1. tetragonal Mn3Ge (space group I4/mmm): r2SCAN square root of the per-axis mean-square displacement (MSD) of Mn at 0 K 0.041 Å, square root of the per-axis mean-square displacement (MSD) of Ge at 0 K 0.038 Å
2. KTiPSe5 (space group C2/m), n-type carriers: HSE06 + SOC Seebeck coefficient α for a doping density of 1e+18/cm³ at 300 K -616 uV/K, Seebeck coefficient α for a doping density of 1e+19/cm³ at 300 K -418 uV/K, Seebeck coefficient α for a doping density of 1e+20/cm³ at 300 K -223 uV/K, Seebeck coefficient α for a doping density of 1e+21/cm³ at 300 K -43 uV/K